r2SCAN gives RhRuSb2Sr (space group I-4m2, no. 119) a formation energy from the elements of -0.62 eV/atom. r2SCAN predicts that Am4O9S4Ti4 (space group Cm, no. 8) has a formation energy from the elements of -2.91 eV/atom. r2SCAN+rVV10 gives Al2MnTe4 (space group Fd-3m, no. 227) a formation energy from the elements of -0.49 eV/atom. r2SCAN gives CrFe2Ir (space group I-4m2, no. 119) a formation energy from the elements of -0.09 eV/atom. r2SCAN+rVV10 predicts that Ca3PdSb3 (space group C2/m, no. 12) has a formation energy from the elements of -0.99 eV/atom. r2SCAN predicts that Au8Ga2Sn (space group C2/m, no. 12) has a formation energy from the elements of -0.05 eV/atom. r2SCAN+rVV10 predicts that La2SbTe (space group P4/mmm) has a formation energy from the elements of -1.72 eV/atom. r2SCAN+rVV10 predicts that ordered AgSn0.5Ge0.5Te2 (space group Fmm2, no. 42) has a formation energy from the elements of -0.06 eV/atom. r2SCAN gives Ag4Ga2MgZn2 (space group C2/m, no. 12) a formation energy from the elements of -0.03 eV/atom. r2SCAN gives AsC2TeTi4 (space group P-6m2, no. 187) a formation energy from the elements of -0.91 eV/atom. r2SCAN predicts that La3PtIn11 (space group P4/mmm) has a formation energy from the elements of -0.60 eV/atom. r2SCAN gives BaSrPdAu (space group F-43m) a formation energy from the elements of -0.63 eV/atom. r2SCAN gives Ac3O8Rb3Zr (space group R-3m, no. 166) a formation energy from the elements of -2.93 eV/atom. r2SCAN predicts that CuLa2Si2Zn (space group P-6m2, no. 187) has a formation energy from the elements of -0.69 eV/atom. r2SCAN gives Ti2TaPt5 (space group Ibam) a formation energy from the elements of -0.92 eV/atom. r2SCAN predicts that AgAu2BaZn2 (space group P-3m1, no. 164) has a formation energy from the elements of -0.44 eV/atom. r2SCAN predicts that ordered Rb0.5Na0.5YF4 (space group Pmmm, no. 47) has a formation energy from the elements of -3.94 eV/atom. r2SCAN+rVV10 gives RbCuICl6 (space group C2) a formation energy from the elements of -0.89 eV/atom. r2SCAN+rVV10 gives C8H12N2O3 (space group P21) a formation energy from the elements of -0.33 eV/atom. r2SCAN predicts that Au2CMn4N (space group P-3m1, no. 164) has a formation energy from the elements of -0.28 eV/atom. r2SCAN gives CoLa2MgSr (space group P4/mmm, no. 123) a formation energy from the elements of 0.03 eV/atom. r2SCAN+U predicts that CoFe2O6Pa (space group Pc, no. 7) has a formation energy from the elements of -2.27 eV/atom. r2SCAN predicts that LaMg6Y (space group R-3m, no. 166) has a formation energy from the elements of -0.12 eV/atom. r2SCAN+rVV10 gives Au2SiSrTe4 (space group I222, no. 23) a formation energy from the elements of -0.51 eV/atom.